Computed values

Formula; Symmetry; Case; Method; Remark; Result
SnGePb; Imm2; -; PET-OMat-S (machine-learned potential); -; formation energy per atom 0.17 eV atom⁻¹
antifluorite copper(I) telluride; -; at 3 GPa; PBE; doubtful; density of states N(E) averaged over approximately EF ± 0.2 eV 0.043 states/eV per atom